compound	system	theory	remark	mean energy of the second-lowest Zr d level in the conduction band (above the valence band edge) [eV]	bottom of the second-lowest Zr d level in the conduction band (above the valence band edge) [eV]	top of the second-lowest Zr d level in the conduction band (above the valence band edge) [eV]	filling of the second-lowest Zr d level in the conduction band [%]	share on Zr of the second-lowest Zr d level in the conduction band [%]
β-phase Ga2O3 (C2/m) at a doping level of 3.2×10²¹ cm⁻³ (Zr substituting for 8.33% of the Ga atoms)	periodic supercell, dopant charge state q = 0, site next to 6 O, undoped r2SCAN cell parameters, SOC not included	r2SCAN	not checked against measurements	5.46	5.11	5.84	0.0	68